DFT results

r²SCAN gives Pd6AgSn intermetallic (space group P4/mmm) a ρλ along the worst axis of 10.9 ×10⁻¹⁶ Ω m².